Simulation summary

When orthorhombic platinum silicide (+3% biaxial strain in the (001) plane, other dimensions held) is calculated with PET-OMAD-S (machine-learned potential), the E(ε) − E(0) is 31.21 meV per atom and the half-trace of the in-plane stress tensor (compression negative) is 10.30 GPa.
When ordered Si0.5Ge0.5 in Cm (-1.2% uniaxial strain along [010]) is calculated with DFT (PBEsol), the average volume per atom is 21.3 Å³/atom.